Calculated properties

At the HSE06 level, P(Hf) in baddeleyite-type HfO2 (charge 0, spin 1/2, about C1 symmetry, nucleus: O with 3 Hf at 2.08 to 2.14 Å, 2.8 Å from the atom with the most spin) (remark: this charge is never the stable one) shows a ¹⁷O principal hyperfine coupling constant (smallest in magnitude) of -18.6 MHz, an intermediate-magnitude principal value of the ¹⁷O hyperfine tensor of -18.7 MHz, a principal component of A(¹⁷O) with the largest absolute value of -38.6 MHz and an A_iso^core(¹⁷O) of 5.09 MHz.